Calculated properties

Task: estimate the HISS result for an O vacancy decorated with NH near the interface of amorphous HfO2 on amorphous InGa3Zn2O8 (depth in a-HfO2 = 0.2 Å, relative to interface 1) (remark: one site in one model; includes a wider rearrangement of the stack; a lower structure may be missing; the passivant doesn't stay bonded at the defect; not checked against measurements).
Answer: passivation reaction energy, atom exchange with N2 and H2 molecules, negative for an exothermic reaction, with the Fermi level at mid-gap of amorphous InGa3Zn2O8 -1.32 eV and passivation reaction energy (negative if exothermic) from NH3, releasing H2, Fermi level at mid-gap of amorphous InGa3Zn2O8 -0.09 eV